| compound | symmetry | system | theory | result |
|---|---|---|---|---|
| double perovskite CrMnLa2O6 | - | - | r2SCAN+U | effective electron mass along c* 0.84 m_0; electron effective mass along the a axis 1.5 m_0; effective mass of electrons along the crystallographic b axis 1.5 m_0 |
| Co2ZnB | C2/m | - | DFT-r2SCAN | modulus of rigidity 95.8 GPa; elastic modulus 246 GPa; Poisson ratio 0.28; ρ_calc 8.15 g/cc; B 190 GPa; universal anisotropy index A^U 0.30 |
| RhCa2Sr | Cmcm | - | DFT-r2SCAN | energy width ΔE of the hyperbolic window 0.00 eV; average imaginary part of the interband relative permittivity (800–2500 nm) 26 |
| ZrScY14 | P4/mmm | - | DFT-r2SCAN | maximum spin moment within an atomic sphere 1.17 Bohr magnetons |
| MnSrTlCl6 | P-3 | - | r2SCAN+U+rVV10 | density-of-states mass of conduction electrons 2.1 m_0; effective DOS Nc (T = 300 K) 7.5e+19 cm^-3; spacing of the two lowest conduction bands in the spin channel of the CBM 3.49 eV; mh* 4.6 m_0; effective hole mass for density of states calculations 9.8 m_0; NV (300 K) 7.7e+20 cm^-3 |
| OsRb3H7 | Fmm2 | - | r2SCAN shifted to the HSE06 gap | direct absorption onset at α = 1 μm⁻¹ 4.21 eV; calculated absorption onset relative to the band gap 0.34 eV; direct absorption onset at α = 10 μm⁻¹ 4.93 eV; direct absorption coefficient at 589 nm 0.00 per μm; ideal PCE at 0.5 μm absorber thickness (direct transitions only) 0.0 % |
| Na2PbUSe4 | P2/m | - | r2SCAN+rVV10 | me* 10.00 m_0 |
| AgTlTeCl6 | P312 | - | r2SCAN+rVV10 | occupied Te 5s band center relative to the valence band maximum -11.03 eV; Te 5p orbital occupancy per atom 2.6; Cl 3p orbital occupancy per atom 5.4; occupied Cl 3p band center relative to the valence band maximum -2.64 eV |
| FrMgAuS2 | Cmme | - | r2SCAN+rVV10 | effective mass of electrons along the crystallographic b axis 0.37 m_0; electron effective mass me* along the c direction 0.49 m_0; electron effective mass along the a axis 0.53 m_0 |
| TaLiNa2Se4 | P-42m | - | r2SCAN+rVV10 | principal EFG component Vzz at the Na site -1.00 ×10²¹ V/m²; electric field gradient asymmetry η at the sodium nucleus 0.16; magnitude of CQ(Na) 2.52 MHz; max. NQR freq. (Na) 1.27 MHz; principal EFG component Vzz at the Li site -0.044 ×10²¹ V/m²; electric field gradient asymmetry η at the lithium nucleus 0.00 |
| Cs2SnSeS2 | C2/m | - | r2SCAN+rVV10 | average partial charge on cesium by Bader partitioning 0.82 e; average partial charge on tin by Bader partitioning 1.46 e; average partial charge on selenium by Bader partitioning -0.97 e; average partial charge on sulfur by Bader partitioning -1.06 e |
| GaZn2PtSr | Imm2 | - | DFT-r2SCAN | ε2^inter(3 eV) 6.7; ε2^inter(5 eV) 5.6 |
| YHfCu6 | Pmm2 | - | DFT-r2SCAN | resistivity–mean free path product along the worst axis 18.8 ×10⁻¹⁶ Ω m² |
| YBi3S6 | P21/m | - | r2SCAN+rVV10 | calculated direct band gap 1.60 eV; calculated band-gap energy (incl. SOC) 0.88 eV |
| TlAgBa4I2 | P2/m | - | r2SCAN+rVV10 | net μ_spin (SOC) 0.71 μB per formula unit |
| TlLiTeSe3 | Cmcm | - | r2SCAN+rVV10 | resistivity–mean free path product along the worst axis 185 ×10⁻¹⁶ Ω m² |
| Mg8IrBi2 | C2/m | - | DFT-r2SCAN | position of the reflectivity dip 690 nm; reflectance at the dip 55 % |
| ScFeB2 | Pnma | - | DFT-r2SCAN | principal EFG component Vzz at the Sc site -1.77 ×10²¹ V/m²; electric field gradient asymmetry η at the scandium nucleus 0.71; magnitude of CQ(Sc) 9.44 MHz; max. NQR freq. (Sc) 1.91 MHz; principal EFG component Vzz at the Fe site 2.60 ×10²¹ V/m²; electric field gradient asymmetry η at the iron nucleus 0.35 |
| C13H9ClN2O4 | P-1 | - | r2SCAN+rVV10 | N 2p orbital occupancy per atom 3.5; occupied N 2p band center relative to the valence band maximum -6.73 eV; Cl 3p orbital occupancy per atom 5.0; occupied Cl 3p band center relative to the valence band maximum -3.24 eV |
| CaSrSe2 | P4/nmm | - | r2SCAN+rVV10 | mean Bader basin volume V_Bader of Sr 18.8 Å3; mean Bader basin volume V_Bader of Ca 14.4 Å3; mean Bader basin volume V_Bader of Se 39.8 Å3 |
| C34H26O4 | P-1 | - | r2SCAN+rVV10 | C 2p orbital occupancy per atom 2.8; occupied C 2p band center relative to the valence band maximum -4.67 eV; H 1s orbital occupancy per atom 0.7; occupied H 1s band center relative to the valence band maximum -5.05 eV; O 2p orbital occupancy per atom 4.5; occupied O 2p band center relative to the valence band maximum -3.49 eV |
| CaGe3Se4 | Pm | - | DFT-r2SCAN | closest Ge–Se contact distance 2.57 Å; closest Ca–Se contact distance 2.91 Å |
| LiAgSnBr4 | Imma | - | DFT-HSE06 | calculated Eg 3.38 eV |
| Pd8Sn2Sb | Immm | 119Sn Mössbauer spectrum | DFT-r2SCAN | Sn Mössbauer shift δ (w.r.t. CaSnO3 or SnO2) 1.54 mm/s; quadrupole splitting ΔEQ of Sn 0.27 mm/s; principal EFG component Vzz at the Sn site -3.14 ×10²¹ V/m²; electric field gradient asymmetry η at the tin nucleus 0.54 |